DFT results

We ran PET-MAD-S 1.6 (machine-learned potential) on NbMo3C2N2 (space group P3m1, trigonal) and found that its bulk elastic modulus is 265 GPa.

We ran PET-OMat-S (machine-learned potential) on gray tin (tin) and found that its bulk elastic modulus is 34 GPa. Measurements on Sn (Fd-3m) find a bulk modulus of 42.5 GPa (semiconducting form).

When Cr2AlTaSe6 (space group R3, rhombohedral) is calculated with MACE-MPA-0 (machine-learned potential), the bulk elastic modulus is 61 GPa.

When Fe2NCl (space group P3m1, trigonal) is calculated with PET-OMat-S (machine-learned potential), the bulk elastic modulus is 69 GPa.

When YInN2 (space group C2/m, monoclinic) is calculated with PET-OMAD-S (machine-learned potential), the bulk elastic modulus is 165 GPa.

When ScAgI4 (space group P2/m, monoclinic) is calculated with LDA, the bulk elastic modulus is 19 GPa.

We ran PBEsol on B7N2P3As2 (space group Imm2) and found that its bulk elastic modulus is 186 GPa.

We ran PBEsol on HgNO3 (space group R3m) and found that its bulk elastic modulus is 29 GPa.

We ran MACE-MPA-0 (machine-learned potential) on Li4Au2InSn (space group R3m, rhombohedral) and found that its bulk elastic modulus is 55 GPa.

When Cd2HfSnO6 (space group P4/m) is calculated with MACE-MPA-0 (machine-learned potential), the bulk elastic modulus is 170 GPa.

When NbMnCoIn (space group F-43m, cubic) is calculated with SevenNet-l3i5 (machine-learned potential), the bulk elastic modulus is 144 GPa.

We ran EAM (force field) on PtNi3Cu2Al4 (space group P3m1, trigonal) and found that its bulk elastic modulus is 91 GPa.